{"compound": "hydroxylated rutile SnO2(110), with 4.7 terminal OH and 4.7 bridging OH per nm²", "system": "reaction O-H* + GaCl3 → O-GaCl2* + HCl (first ligand exchange), 1.29 nm² cell", "method": "RPBE//r2SCAN+rVV10", "remark": "r2SCAN+rVV10 missed its lab check on barriers; a lower path may exist; other bonds change too; sensitive to the slab's thickness", "activation barrier (from the adsorbed state) [eV]": 1.04, "overall barrier (largest rise from any state to a later one, desorption included) [eV]": 1.04}
{"compound": "α-cristobalite SiO2(101) with 4.9 single silanols per nm²", "system": "band of the O-H stretch of weakly hydrogen-bonded OH bonded to Si (the higher in wavenumber of 2 such; 2 modes per cell) at the reacting site before the step O-HfCl3* + glycol → O-HfCl2(OCH2CH2OH)* + HCl (earlier: HfCl4 binds at O-H and loses Cl as HCl), 1.6 nm² cell", "method": "PBEsol", "mean length of the stretching bonds [Å]": 0.978}